First-principles data

Within BEEF-vdW on rev-vdW-DF2 geometries, an ordered monolayer of the amine C6H7N (R-NH2 → RNH2*, R = phenyl) on clean copper (111) surface (3.64 molecules per nm², 1 per cell) (remark: this kind of calculation missed its lab check; such changes were mostly too negative) is found to have an overlayer-induced change in work function ΔW of -1.67 eV.